{"formula": "the reaction CH3NHC* → CH3NC* + H* on Mo(110)", "xc": "harmonic transition-state theory on rev-vdW-DF2", "remark": "this method missed its lab check on barriers", "200 °C forward rate constant, log10(k/s⁻¹)": 4.1, "300 °C forward rate constant, log10(k/s⁻¹)": 5.7, "400 °C forward rate constant, log10(k/s⁻¹)": 6.9, "log10 kb (s⁻¹ per site, unit coverages) at 300 °C": -1.8}